According to DFT (PBE), grattarolaite (Fe3PO7) (+1.2% (0001) biaxial strain) (remark: not the ground state) has a net magnetization of 1.36 μB per atom.